When tetragonal La$_2$Pt$_3$Al$_4$Ge (space group P$\bar{4}$m2) is calculated with r2SCAN, the closest Pt–Al contact distance is 2.46 Å, the closest Al–Ge contact distance is 2.59 Å and the closest La–Al contact distance is 3.31 Å. We ran r2SCAN+rVV10 on monoclinic Tl$_3$Ho$_2$PuS$_6$ (space group C2/m) (remark: 4f levels left out) and found that its theoretical E$_g$ is 1.00 eV.